With r2SCAN meta-GGA, we obtain for Ir4Au2B3 (Amm2) a volume-normalized absorption cross section of a small nanosphere in water (400–700 nm) of 14 μm²/μm³ and a volume-normalized absorption cross section of a small nanosphere in water (700–1350 nm) of 6.0 μm²/μm³.
Calculations on Ta2Nb3B6 (Cmmm, #65) with r2SCAN meta-GGA yield a volume-normalized absorption cross section of a small nanosphere in water (400–700 nm) of 14 μm²/μm³ and a volume-normalized absorption cross section of a small nanosphere in water (700–1350 nm) of 5.2 μm²/μm³.
With r2SCAN meta-GGA, we obtain for TiNb3 (Fm-3m, #225) a volume-normalized absorption cross section of a small nanosphere in water (400–700 nm) of 14 μm²/μm³ and a volume-normalized absorption cross section of a small nanosphere in water (700–1350 nm) of 4.5 μm²/μm³.
With r2SCAN+rVV10, we obtain for Hg2(H2S)(SH) (P1, #1) a volume-normalized absorption cross section of a small nanosphere in water (400–700 nm) of 11 μm²/μm³ and a volume-normalized absorption cross section of a small nanosphere in water (700–1350 nm) of 14 μm²/μm³.
Calculations on Hf3NiIr2Zn2Al (Amm2, #38) with r2SCAN meta-GGA yield a volume-normalized absorption cross section of a small nanosphere in water (400–700 nm) of 13 μm²/μm³ and a volume-normalized absorption cross section of a small nanosphere in water (700–1350 nm) of 5.6 μm²/μm³.
With r2SCAN meta-GGA, we obtain for CaNi4Ag (F-43m) a volume-normalized absorption cross section of a small nanosphere in water (400–700 nm) of 19 μm²/μm³ and a volume-normalized absorption cross section of a small nanosphere in water (700–1350 nm) of 5.1 μm²/μm³.
With r2SCAN meta-GGA, we obtain for MgAu2ZnAl (P3m1, #156) a volume-normalized absorption cross section of a small nanosphere in water (400–700 nm) of 11 μm²/μm³ and a volume-normalized absorption cross section of a small nanosphere in water (700–1350 nm) of 8.0 μm²/μm³.
Calculations on Mn2Ni9As (P4/mmm, #123) with r2SCAN meta-GGA yield a volume-normalized absorption cross section of a small nanosphere in water (400–700 nm) of 13 μm²/μm³ and a volume-normalized absorption cross section of a small nanosphere in water (700–1350 nm) of 4.0 μm²/μm³.
With r2SCAN meta-GGA, we obtain for LaMgZnAl (F-43m, #216) a volume-normalized absorption cross section of a small nanosphere in water (400–700 nm) of 12 μm²/μm³ and a volume-normalized absorption cross section of a small nanosphere in water (700–1350 nm) of 5.9 μm²/μm³.
With r2SCAN meta-GGA, we obtain for Ti2Ni2Ir2GaAl (P-4m2) a volume-normalized absorption cross section of a small nanosphere in water (400–700 nm) of 10 μm²/μm³ and a volume-normalized absorption cross section of a small nanosphere in water (700–1350 nm) of 2.9 μm²/μm³.
Calculations on Sr2Pt4AgAs3 (P-4m2, #115) with r2SCAN meta-GGA yield a volume-normalized absorption cross section of a small nanosphere in water (400–700 nm) of 19 μm²/μm³ and a volume-normalized absorption cross section of a small nanosphere in water (700–1350 nm) of 8.7 μm²/μm³.
Calculations on HfNiGa2 (I4mm, #107) with r2SCAN meta-GGA yield a volume-normalized absorption cross section of a small nanosphere in water (400–700 nm) of 10 μm²/μm³ and a volume-normalized absorption cross section of a small nanosphere in water (700–1350 nm) of 4.1 μm²/μm³.
Calculations on Ni4Cu5 (I4/mmm) with r2SCAN meta-GGA yield a volume-normalized absorption cross section of a small nanosphere in water (400–700 nm) of 18 μm²/μm³ and a volume-normalized absorption cross section of a small nanosphere in water (700–1350 nm) of 4.2 μm²/μm³.
With r2SCAN meta-GGA, we obtain for YAu2In3 (Pmc21, #26) a volume-normalized absorption cross section of a small nanosphere in water (400–700 nm) of 12 μm²/μm³ and a volume-normalized absorption cross section of a small nanosphere in water (700–1350 nm) of 3.0 μm²/μm³.
With r2SCAN meta-GGA, we obtain for Ca3HfTa3N8 (R-3m) a volume-normalized absorption cross section of a small nanosphere in water (400–700 nm) of 3.7 μm²/μm³ and a volume-normalized absorption cross section of a small nanosphere in water (700–1350 nm) of 14 μm²/μm³.
With r2SCAN meta-GGA, we obtain for TiNi7 (Fm-3m, #225) a volume-normalized absorption cross section of a small nanosphere in water (400–700 nm) of 11 μm²/μm³ and a volume-normalized absorption cross section of a small nanosphere in water (700–1350 nm) of 3.2 μm²/μm³.